F$\bar{4}$3m GaAs(110) on a F$\bar{4}$3m CuBr(110) substrate; r2SCAN+rVV10 (remark: not checked against measurements); valence offset (film less substrate): -0.19 eV; conduction offset (film less substrate): -0.13 eV; vs observed: the interface of GaAs with CuBr: valence band offset 0.85 eV (GaAs's edge is the higher, photoemission), conduction band offset 0.74 eV (CuBr's edge is the higher, photoemission)
F$\bar{4}$3m ZnS(110) on a Fd$\bar{3}$m Si(110) substrate; HSE06; valence offset (film less substrate): -1.65 eV; vs observed: the interface of Si with ZnS: valence band offset 1.7 eV (in size, (001) face, Si(001) substrate)
F$\bar{4}$3m CdTe(110) on an I$\bar{4}$2d ZnSnSb$_2$(110) substrate; HSE06 (remark: not checked against measurements); valence offset (film less substrate): -0.83 eV; conduction offset (film less substrate): 0.11 eV
C2/m SrBi$_2$O$_4$(100) on an I$\bar{4}$2d CuGaTe$_2$(110) substrate; r2SCAN+rVV10 with HSE06 band edges; valence offset (film less substrate): -2.65 eV; conduction offset (film less substrate): -0.31 eV
C2/c V$_2$Se$_9$(110) on a F$\bar{4}$3m VFeSb(100) substrate; r2SCAN+rVV10 with HSE06 band edges; valence offset (film less substrate): 0.17 eV; conduction offset (film less substrate): 0.26 eV
R$\bar{3}$m AgInO$_2$(01$\bar{1}$2) on a F$\bar{4}$3m BP(110) substrate; r2SCAN+rVV10 with HSE06 band edges; valence offset (film less substrate): -0.91 eV; conduction offset (film less substrate): -1.24 eV
F$\bar{4}$3m YNiSb(110) on a R$\bar{3}$m KNdTe$_2$(10$\bar{1}$4) substrate; r2SCAN+rVV10 with HSE06 band edges (remark: 4f levels left out); valence offset (film less substrate): 0.74 eV; conduction offset (film less substrate): -0.45 eV
I-42d CuInS2(103) on I-42d CuGaSe2(103), fit 3; r2SCAN+rVV10 with HSE06 band edges (remark: not checked against measurements); valence offset (film less substrate): -0.22 eV; conduction offset (film less substrate): -0.39 eV
Pnma CaTiO$_3$(100) on a Pm$\bar{3}$m BaZrO$_3$(110) substrate; r2SCAN+rVV10 with HSE06 band edges; valence offset (film less substrate): 0.52 eV; conduction offset (film less substrate): -0.23 eV
F$\bar{4}$3m SiC(110) on a F$\bar{4}$3m AlP(110) substrate; r2SCAN+rVV10 with HSE06 band edges; valence offset (film less substrate): -0.31 eV; conduction offset (film less substrate): -0.35 eV
P4$_2$/mnm FeGa$_3$(101) on a F$\bar{4}$3m BP(110) substrate; r2SCAN+rVV10 with HSE06 band edges; valence offset (film less substrate): 0.08 eV; conduction offset (film less substrate): -0.95 eV
Ia$\bar{3}$ La$_2$O$_3$(110) on a P4/nmm LaOF(100) substrate; r2SCAN+rVV10 with HSE06 band edges; valence offset (film less substrate): 0.20 eV; conduction offset (film less substrate): -1.28 eV